DFT results

Sr4BaO5(010) surface (Immm), 7.8-Å-thick slab; PBE (remark: doubtful: it includes the strain energy of another functional's geometry); surface energy σ: 0.4 J/m2
CuCo9(010) surface (Amm2), 12.5-Å-thick slab; EAM (force field); surface energy σ: 2.3 J/m2
α-cristobalite SiO2(001) surface, 10.6-Å-thick slab; MACE-MPA-0 (machine-learned potential); surface energy σ: 1.9 J/m2 [measured: SiO2 (amorphous): mean surface energy = 0.259 J/m² (296 K, heat of solution)]
AlGaNAs(11-20) surface (R3m), 3.6-Å-thick slab; PBEsol; surface energy σ: 0.3 J/m2